First-principles data

Q: What does r²SCAN+rVV10 with spin–orbit coupling give for Fe_i (intralayer) in free-standing monolayer 2H-MoS$_{2}$ (remark: the same atoms are lower as another defect; such values missed their lab check)?
A: The transition level above valence band (+2/+1) is -0.54 eV, the transition level below conduction band (+2/+1) is 2.26 eV, the transition level relative to the vacuum level (+2/+1) is -6.66 eV, the transition level above valence band (+1/0) is 0.76 eV, the transition level below conduction band (+1/0) is 0.96 eV and the transition level relative to the vacuum level (+1/0) is -5.36 eV.

Task: estimate the DD-RSH-CAM result for the molybdenum interstitial in α-BeO (remark: a lower state may be missing; less sure for a partly filled d or f shell; the host's gap may be too wide; this method missed its lab check).
Answer: transition level above valence band (+3/+2) 5.26 eV, transition level below conduction band (+3/+2) 6.41 eV, transition level above valence band (+2/+1) 6.19 eV, transition level below conduction band (+2/+1) 5.48 eV, transition level above valence band (+1/0) 7.65 eV and transition level below conduction band (+1/0) 4.03 eV

Q: What does HSE06 give for a bromine atom occupying a silicon lattice site in FeSi-type RuSi (space group P2$_{1}$3) (remark: an unsure finite-size correction; spin-orbit coupling matters here, and is left out; a less sure level; a level near a band edge may be too shallow; this method missed its lab check)?
A: The transition level above valence band (+1/0) is 0.43 eV and the transition level below conduction band (+1/0) is 0.32 eV.

Task: estimate the DD-RSH-CAM result for Bi on Te's site in 2H-MoTe2 (space group P63/mmc) (remark: spin-orbit coupling matters here, and is left out; may be too deep; this method missed its lab check).
Answer: transition level above valence band (0/-1) 0.19 eV and transition level below conduction band (0/-1) 0.95 eV

As measured, Si (Fd-3m) has a defect level above the valence band of 0.28 eV (for Mo, donor, interstitial).
Q: What does r2SCAN give for the molybdenum interstitial in diamond cubic Si (space group Fd$\bar{3}$m) (in its lowest form at each charge)?
A: The transition level above valence band (+1/0) is 0.08 eV, the pressure coefficient of the transition level's height above the valence band (+1/0) is -13 meV/GPa and the pressure coefficient of the transition level's depth below the conduction band (+1/0) is -4 meV/GPa.

Task: estimate the rev-vdW-DF2 result for CH$_{3}$-for-N substitution in a suspended h-BN monolayer (remark: one charge is never the lowest in HSE06 (negative U); such values missed their lab check).
Answer: transition level above valence band (+2/+1) -1.85 eV, transition level relative to the vacuum level (+2/+1) -7.82 eV, transition level above valence band (-1/-2) 4.31 eV and transition level relative to the vacuum level (-1/-2) -1.66 eV

Q: What does HSE06 give for a cobalt atom occupying an aluminum lattice site in CuAu-ordered Ga$_{0.5}$Al$_{0.5}$As (an ordered alloy) (remark: may be too deep; less sure for a partly filled d or f shell; this method missed its lab check)?
A: The transition level above valence band (0/-1) is 0.24 eV and the transition level below conduction band (0/-1) is 1.60 eV.

Q: What does r2SCAN give for an added Ga atom in a-AlN (mean over cells' lowest sites) (remark: not checked against measurements; a learned potential made the glass; charge or spin leaves the guest in some cells)?
A: The transition level above valence band (+1/0) is 2.19 eV.

Task: estimate the r²SCAN with HSE06 band edges result for a manganese atom occupying a silicon lattice site in zincblende Ge$_{0.5}$Si$_{0.5}$ (space group F$\bar{4}$3m) (remark: less sure for a partly filled d or f shell; a charge may not be stable; this method missed its lab check).
Answer: transition level above valence band (-1/-2) 1.00 eV and transition level below conduction band (-1/-2) 0.10 eV

Task: estimate the HISS result for Re on Ga's site in wurtzite GaN (space group P63mc) (net spin 1 μB at charge +1 and 0 μB at charge 0) (remark: this method missed its lab check).
Answer: transition level above valence band (+1/0) 3.19 eV and transition level below conduction band (+1/0) 0.86 eV

Q: What does DD-RSH-CAM give for an antimony atom occupying a gallium lattice site in GaInZnO$_{4}$ (space group R3m) (remark: the host's gap may be too wide)?
A: The transition level above valence band (+2/0) is 3.95 eV and the transition level below conduction band (+2/0) is 0.52 eV.

Task: estimate the DD-RSH-CAM result for Zn on Al's site in YAG (Y3Al5O12) (space group Ia-3d) (on the 24d site with 4 O neighbours at a mean 1.77 Å) (remark: the carriers may be the host's own; a charge may not be stable; the host's gap may be too wide; this method missed its lab check).
Answer: transition level above valence band (+3/+2) 1.43 eV, transition level below conduction band (+3/+2) 6.66 eV, transition level above valence band (+2/0) 2.02 eV and transition level below conduction band (+2/0) 6.07 eV

Task: estimate the HSE06 result for interstitial Ta in zinc-blende GaSb (space group F-43m) (remark: an unsure finite-size correction; a lower state may be missing; spin-orbit coupling matters here, and is left out; less sure for a partly filled d or f shell; this method missed its lab check).
Answer: transition level above valence band (+2/+1) 0.49 eV, transition level below conduction band (+2/+1) 0.39 eV, transition level above valence band (+1/0) 0.77 eV and transition level below conduction band (+1/0) 0.10 eV

Q: What does HSE06 give for the boron interstitial in ordered In$_{0.75}$Al$_{0.25}$As (space group P$\bar{4}$3m) (an ordered alloy) (remark: a charge may not be stable; a lower state may be missing; spin-orbit coupling matters here, and is left out; this method missed its lab check)?
A: The transition level above valence band (+3/+1) is 0.14 eV and the transition level below conduction band (+3/+1) is 0.90 eV.

Q: What does HSE06 give for a silicon vacancy in sinoite (Si$_{2}$N$_{2}$O) (net spin 1 μB at charge -1 and 0 μB at charge -2, in a metastable form at charge -1) (remark: one charge is never the lowest (negative U))?
A: The transition level above valence band (-1/-2) is 2.19 eV and the transition level below conduction band (-1/-2) is 4.40 eV.

Task: estimate the r²SCAN+rVV10 result for Co on Pd's site in free-standing monolayer PdSe2 (pentagonal) (remark: such values missed their lab check).
Answer: transition level above valence band (0/-1) 1.90 eV, transition level below conduction band (0/-1) -0.29 eV and transition level relative to the vacuum level (0/-1) -3.72 eV